Q: What does PET-OMAD-S (machine-learned potential) give for rhombohedral C5 Si3 W2 in R3m, no. 160?
A: The mean atomic volume is 11.2 A^3/atom.

Q: What does TASK give for cubic F6 In2 Pd1 in Fm-3m, no. 225?
A: The calculated band-gap energy is 1.02 eV.